First-principles data

When the Mg–vacancy complex (Mg_Si–V_Si) in 4H-silicon carbide (space group P6₃mc) (on the quasi-cubic site of Si and the quasi-cubic site of Si, net spin 0 μB at charge 0 and 1 μB at charge -1, in a metastable form at charge -1) is calculated with DD-r2SCAN (remark: the same atoms are lower as another defect; the spin is unsure; may be a broken-symmetry spin state; such values missed their lab check), the lattice relaxation energy in charge state 0, starting from the relaxed structure of charge state -1 is 0.44 eV, the Huang–Rhys factor on the q = 0 potential energy surface, starting from the q = -1 structure is 6.5, the effective phonon energy ħΩ in charge state 0, along the 0/-1 configuration coordinate is 60 meV, the lattice relaxation energy in charge state -1, starting from the relaxed structure of charge state 0 is 0.39 eV, the Huang–Rhys factor on the q = -1 potential energy surface, starting from the q = 0 structure is 5.9 and the effective phonon energy ħΩ in charge state -1, along the 0/-1 configuration coordinate is 59 meV.